Simulation summary

When cubic PdIrTi6 (Pm-3, no. 200) is calculated with rev-vdW-DF2, the density of electronic states g(E) within roughly 0.4 eV on either side of the Fermi level is 1.371 states/eV per atom.
When the (1 0 0) facet of tetragonal PtCs2F4Cl2 (I4/mmm, no. 139) (slab thickness = 3.5 Å) is calculated with HSE06, the conduction band minimum below the vacuum level is 3.59 eV.
We ran HISS on the (0 0 1) facet of cubic CoAsTe (P213, no. 198) (slab thickness = 14.8 Å) and found that its valence band maximum below the vacuum level is 5.65 eV.
We ran MGGAC on trigonal Ga6RhY2 (P-3, no. 147) and found that its density of electronic states g(E) within roughly 0.4 eV on either side of the Fermi level is 0.509 states/eV per atom.
We ran LDA on the (11-20) facet of hexagonal KTe (P63/mmc, no. 194) (slab thickness = 8.3 Å) and found that its valence band maximum below the vacuum level is 3.90 eV.
We ran HISS on K2NiF4-type ZnK2F4 and found that its calculated band gap is 7.81 eV.
When the (1 0 0) facet of tetragonal Mn2GdSi2 (I4/mmm, no. 139) (slab thickness = 3.9 Å) is calculated with HSE06 (remark: doubtful), the WF is 4.00 eV.
When a Zn substitutional in epsilon-Fe (substitution level 1/36) is calculated with PBEsol (remark: doubtful: the run may have ended in a false, metastable or unconverged electronic or spin state), the spin polarisation of the electronic states near the Fermi level is 1.56 %, the total magnetization of the cell is 3.072 μB and the maximum local spin moment is 1.052 μB.